Calculated properties

| Crystal | System | Method | Remark | Thermochemical threshold energy at 0 K [eV] |
|---|---|---|---|---|
| gas-phase ion-pair formation e⁻ + SnCl3(OSiMe3) → SnCl2(OSiMe3)⁺ (rearranged) + Cl⁻ + e⁻ | - | ωB97M-V//ωB97X-D3(BJ) | not checked against measurements | 6.75 |
| reaction ReO2(OH)(g) + e⁻ → ReO2⁺(g) + OH(g) + 2e⁻ | - | PBE0-D3(BJ)//ωB97X-D3(BJ) | not checked against measurements; a ground state's spin is unsure | 14.35 |
| the gas-phase dissociative ionization e⁻ + GeH3(SiH3) → GeH3 + SiH3⁺ + 2 e⁻ | - | B2GP-PLYP-D3(BJ)//ωB97X-D3(BJ) | not checked against measurements | 11.13 |
| gas-phase dissociative electron attachment e⁻ + TaCl3(OEt) → TaCl2(OEt)⁻ + Cl | - | PBE0-D3(BJ)//ωB97X-D3(BJ) | not checked against measurements | 3.64 |
| the gas-phase dissociative ionization e⁻ + MoH2Cl → MoHCl + H⁺ + 2 e⁻ | - | PBE0-D3(BJ)//ωB97X-D3(BJ) | not checked against measurements | 16.00 |
| gas-phase dissociative ionization e⁻ + Ru(dmbd) → Ru⁺ + dmbd + 2 e⁻ | dmbd: 2,3-dimethylbutadiene | B2GP-PLYP-D3(BJ)//ωB97X-D3(BJ) | not checked against measurements; an atom's spin-orbit lowering may be too small | 9.84 |
| the gas-phase dissociative electron attachment e⁻ + RhCp(OH2) → Rh(OH2) + Cp⁻ | - | PBE0-D3(BJ)//ωB97X-D3(BJ) | not checked against measurements; a ground state's spin is unsure | 1.68 |
| the gas-phase ion-pair formation e⁻ + HfCl4(NH3) → HfCl3(NH3)⁺ + Cl⁻ + e⁻ | - | B2GP-PLYP-D3(BJ)//ωB97X-D3(BJ) | not checked against measurements | 7.52 |
| gas-phase electron-impact dissociative ionization SeO2F + e⁻ → O⁺ + SeOF + 2e⁻ | - | PBE0-D3(BJ)//ωB97X-D3(BJ) | not checked against measurements | 16.29 |
| gas-phase electron-impact dissociative ionization GeCl2Br2 + e⁻ → Cl⁺ + GeClBr2 + 2e⁻ | - | B2GP-PLYP-D3(BJ)//ωB97X-D3(BJ) | not checked against measurements | 16.55 |
| gas-phase dissociative ionization e⁻ + InMe2(NiPr2) → InMe2⁺ + NiPr2 + 2 e⁻ | - | PBE0-D3(BJ)//ωB97X-D3(BJ) | not checked against measurements | 8.31 |
| gas-phase dissociative electron attachment e⁻ + HfF4(NCMe) → HfF3(NCMe)⁻ + F | NCMe: acetonitrile | B2GP-PLYP-D3(BJ)//ωB97X-D3(BJ) | not checked against measurements | 5.46 |
| the gas-phase ion-pair formation e⁻ + PhCF3 → C7H4F3⁺ (SMILES FC(F)(F)c1[c]cccc1) + H⁻ + e⁻ | parent molecule: trifluoromethylbenzene | r2SCAN-D4//ωB97X-D3(BJ) | not checked against measurements | 12.70 |
| gas-phase dissociative electron attachment e⁻ + CuCp(C2Me2) → CuCp⁻ + MeC≡CMe | C2Me2: 2-butyne | r2SCAN-D4//ωB97X-D3(BJ) | not checked against measurements; a structure keeps a stray imaginary mode | 1.07 |
| gas-phase dissociative electron attachment e⁻ + CH3CO → CH2=C=O⁻ + H | parent molecule: acetyl radical | B2GP-PLYP-D3(BJ)//ωB97X-D3(BJ) | not checked against measurements | 2.09 |
| electron-impact dissociative attachment of MoCl3Br gas forming MoCl3 and Br⁻ | - | B2GP-PLYP-D3(BJ)//ωB97X-D3(BJ) | not checked against measurements | -0.28 |
| e + CoCl2(pyridine) → CoCl2⁻ + pyridine (dissociative attachment, gas phase) | py: pyridine | r2SCAN-D4//ωB97X-D3(BJ) | not checked against measurements | -1.19 |
| gas-phase dissociative attachment (e + BF(NH2)2 → NH2⁻ + BF(NH2)) | - | PBE0-D3(BJ)//ωB97X-D3(BJ) | not checked against measurements | 4.88 |
| gas-phase dissociative electron attachment e⁻ + Al(nBu)Cl2 → Al(nBu)Cl + Cl⁻ | - | CCSD(T)//ωB97X-D3(BJ) | not checked against measurements | 1.61 |
| gas-phase dissociative electron attachment e⁻ + TiF4(NCMe) → TiF3(NCMe)⁻ + F | NCMe: acetonitrile | ωB97M-V//ωB97X-D3(BJ) | not checked against measurements; a ground state's spin is unsure; spin-contaminated | 4.40 |
| electron-induced dipolar dissociation of gaseous MoHF2 into H⁻ and MoF2⁺ | - | CCSD(T)//ωB97X-D3(BJ) | not checked against measurements | 10.80 |
| dissociative electron ionisation of an isolated (CF3)2C=CH2 molecule into H⁺, neutral (CF3)2CCH and 2 outgoing electrons | parent molecule: hexafluoroisobutene | r2SCAN-D4//ωB97X-D3(BJ) | - | 18.24 |
| the gas-phase dissociative electron attachment e⁻ + IrCp(py) → Ir(py) + Cp⁻ | py: pyridine | ωB97M-V//ωB97X-D3(BJ) | not checked against measurements | 3.32 |
| gas-phase ion-pair formation e⁻ + BH2(NEtMe) → BH(NEtMe)⁺ + H⁻ + e⁻ | - | ωB97M-V//ωB97X-D3(BJ) | not checked against measurements | 9.89 |
| gas-phase ion-pair formation e⁻ + SbCl2(OMe) → SbCl2⁻ + OCH3⁺ (rearranged) + e⁻ | - | B2GP-PLYP-D3(BJ)//ωB97X-D3(BJ) | not checked against measurements; a ground state's spin is unsure | 8.50 |
| the gas-phase dissociative ionization e⁻ + GaCl2(dmae) → GaCl2 + dmae⁺ (rearranged) + 2 e⁻ | dmae: 2-dimethylaminoethoxo | PBE0-D3(BJ)//ωB97X-D3(BJ) | not checked against measurements | 9.55 |
| the gas-phase dissociative electron attachment e⁻ + VMe3 → VMe2⁻ + CH3 | - | B2GP-PLYP-D3(BJ)//ωB97X-D3(BJ) | not checked against measurements | 1.72 |
| the gas-phase dissociative electron attachment e⁻ + RuO2H → Ru(O)H + O⁻ | - | CCSD(T)//ωB97X-D3(BJ) | not checked against measurements; some of this molecule's thresholds have a large triples correction | 4.02 |
| gas-phase dissociative ionization e⁻ + SiCl2(py) → SiCl(py)⁺ + Cl + 2 e⁻ | py: pyridine | ωB97M-V//ωB97X-D3(BJ) | not checked against measurements | 9.95 |
| the gas-phase dissociative ionization e⁻ + Sc(NH2) → Sc + NH2⁺ + 2 e⁻ | - | B2GP-PLYP-D3(BJ)//ωB97X-D3(BJ) | not checked against measurements; spin-contaminated | 14.65 |
| the gas-phase ion-pair formation e⁻ + GeH(CF3) → Ge(CF3)⁺ (rearranged) + H⁻ + e⁻ | - | ωB97M-V//ωB97X-D3(BJ) | not checked against measurements | 9.33 |
| gas-phase electron-impact dissociative ionization CuFCl + e⁻ → F⁺ + CuCl + 2e⁻ | - | PBE0-D3(BJ)//ωB97X-D3(BJ) | not checked against measurements | 20.77 |